Calculated properties

Q: What does HSE06 with r2SCAN's spin-orbit shift give for GaS on Bi2Te2Se?
A: The calculated band gap E$_g$ of GaS is 3.30 eV.

Q: What does HSE06 with r2SCAN's spin-orbit shift give for 1L-SnS$_2$/1L-Bi$_2$Te$_3$?
A: The calculated band gap E$_g$ of SnS$_2$ is 2.46 eV.